First-principles data

Within DFT (r2SCAN), Ag4Hf2S4TeSe (Cm) is found to have a formation energy of -0.82 eV per atom.

Within GW (G0W0@PBEsol), neutral Ca_Mg in orthorhombic BaCaMgTe₃ (#63) (supercell size: 36 atoms) is found to have a calculated widest gap near the Fermi level of 2.404 eV and a calculated gap between filled and empty levels of 2.404 eV.

Zr_La in tetragonal LaIrAl₃ (#107) (1 of 5 replaced) was studied in DFT (PBEsol), where its lattice constant a equals 4.243 Å, its lattice constant c equals 10.79 Å, its mean distance from the doped site to its 16 nearest neighbours equals 3.314 Å and its change in volume per atom equals -1.976 %.

Within M06-HF, orthorhombic bismuth metasilicate (#36) is found to have an onset of strong absorption (10 per μm) of 11.58 eV, a reflectance at 589 nm of 7.070 %, a refractive index at 589 nm of 1.724, an extinction coefficient at 589 nm of 0.000, a refractive index at 193 nm of 1.826 and an extinction coefficient at 193 nm of 0.000.

Within DFT (PBEsol), a (112̄0)-oriented trigonal Li₂TiN₂ surface (#164) (film 7.6 angstroms in thickness) is found to have an electron affinity of 2.84 eV.

Within DFT (r2SCAN), the (010) surface of Sr2ZrSnO6 (P21/c) (11.5 Å film) is found to have an ionization potential of 6.16 eV.

Within DFT (PBEsol), a (112̄0)-oriented WC-type ZrSe surface (film 10.6 angstroms in thickness) is found to have a surface energy of 1.68 J/m².

Sb_Pb in trigonal Ag₅Pb₂O₆ (#162) (1 of 4 replaced) was studied in revTPSS, where its density of states within about 0.4 eV of the Fermi level equals 0.080 states/eV per atom.

triclinic ordered CdSi₀.₂₅Ge₀.₇₅PAs (#1) was studied in hybrid DFT (HSE06), where its calculated band gap equals 1.30 eV.

Within DFT (r2SCAN), a (100)-cut slab of ordered Ba₀.₅Sr₀.₅Au₂ (~7 Å thick ({11-20} of the parent hexagonal lattice), outermost Au replaced by Ni) is found to have a net magnetic moment of 0.30 μB per atom.

Within DFT (LDA), a (0001)-oriented rhombohedral Ta₂Nb₅ surface (#166) (film 6.6 angstroms in thickness) is found to have a work function of 3.51 eV.

Within DFT (PBEsol), a (112̄0)-cut slab of Sc₂SiS (thickness ≈ 7 Å, indexed as {110} in the underlying cubic cell, In substituted for the outermost Sc) is found to have a calculated band gap of 0.00 eV.

a (110)-oriented cubic MgMnRhPt surface (#216) (film 6.5 angstroms in thickness) was studied in hybrid DFT (HSE06), where its net magnetic moment equals 1.22 μB per atom.

Within GW (G0W0@r2SCAN), NbVO5 (P-1) is found to have a calculated band gap of 3.16 eV.

A (112̄0)-cut slab of BeZnS₂ (film thickness ~7 Å, {110}-oriented with respect to the parent cubic axes) was studied in DFT (PBEsol), where its electron affinity equals 3.26 eV.

Bi_Se (4-fold site) in orthorhombic CaY₂Se₄ (#74) (1 of 32 replaced) was studied in optPBE-vdW, where its net spin moment of the cell equals 1.001 μB and its largest spin moment on one atom equals 0.307 μB.

Within HSE12, a (110)-oriented tetragonal MoRh₄ surface (#87) (film 8.5 angstroms in thickness) is found to have a work function of 4.45 eV.

orthorhombic ZnAlGaSe₄ (#74) was studied in DFT (LDA), where its volume equals 20.7 Å³ per atom.

Within PET-OMat-S (machine-learned potential), orthorhombic Sc₂ZrNiCu₂Al₂Ga (#38) (remark: doubtful: it relaxed to a cell whose proportions differ from the given one's by over 8%) is found to have a shear modulus (Hill average) of 45.11 GPa, a Young's modulus (Hill average) of 118.4 GPa, a highest zone-centre vibration of the computed cell of 311.4 cm⁻¹, an energy of mixing from Sc2ZrNiCu2Al3 and Sc2ZrNiCu2Ga3 in the Amm2 structure of -3.037 meV/atom, a Poisson's ratio (Hill average) of 0.312 and a longitudinal speed of sound in a polycrystal of 5.471 km/s.

Within hybrid DFT (HSE06), neutral V_F (next to 1 H and 1 Mn) in monoclinic K₂H₂MnOF₅ (#11) (supercell size: 44 atoms) (remark: not the ground state) is found to have a net spin moment of the cell of 17 μB and a largest spin moment on one atom of 4.106 μB.

Within DFT (PBEsol), the (001) surface of MgGa12 (Im-3) (11.6 Å film) is found to have a work function of 4.25 eV.

a (110)-oriented cubic TiNb₂Mo surface (#225) (film 4.5 angstroms in thickness) was studied in DFT (LDA), where its calculated band gap equals 0.00 eV.

a (112̄0)-oriented trigonal HfWN surface (#156) (film 6.2 angstroms in thickness) was studied in DFT (PBEsol), where its density of states within about 0.2 eV of the Fermi level equals 0.586 states/eV per atom.

Neutral Sbᵢ in cubic Ca₃SbBr₃ (#221) (supercell size: 28 atoms) was studied in hybrid DFT (HSE06), where its calculated widest gap near the Fermi level equals 1.479 eV, its calculated gap between filled and empty levels equals 0.246 eV, its net spin moment of the cell equals 1 μB and its largest spin moment on one atom equals 0.283 μB.

Na_Ti (6-fold site) in hexagonal titanium monoxide (#189) (1 of 18 replaced) was studied in DFT (r2SCAN), where its density of states within about 0.4 eV of the Fermi level equals 0.219 states/eV per atom.

a (010)-oriented monoclinic In₂B₂PAs₃ surface (#8) (film 5.6 angstroms in thickness) was studied in hybrid DFT (HSE06) (remark: doubtful: it includes the strain energy of another functional's geometry), where its surface energy equals 0.30 J/m².

Within r2SCAN-L, tetragonal Zr₃Mn₂Zn (#123) (remark: doubtful: it includes the strain energy of another functional's geometry) is found to have a formation energy of -0.12 eV per atom.

Within DFT (PBEsol), neutral V_In in trigonal Sr₂AuIn₆ (#147) (27-atom cell, chemical potentials of the pure elements) is found to have a formation energy of 0.90 eV.

a (001)-oriented orthorhombic YNi₂Zn surface (#51) (film 19.6 angstroms in thickness) was studied in DFT (LDA), where its density of states within about 0.2 eV of the Fermi level equals 0.654 states/eV per atom.

Within r2SCAN+rVV10, Cr_W (site 1 of 2) in monoclinic W₂VSnS₈ (#8) (1 of 4 replaced) is found to have a density of states within about 0.4 eV of the Fermi level of 0.401 states/eV per atom, a spin polarisation near the Fermi level of -9.13 %, a net spin moment of the cell of 2.878 μB and a largest spin moment on one atom of 2.440 μB.

monoclinic Zr₂PtS₆ (#12) was studied in rev-vdW-DF2, where its volume equals 21.6 Å³ per atom.

Within hybrid DFT (HSE06), NaLi3Mn2Br4Cl4 (Pm) is found to have a bulk modulus of 21 GPa.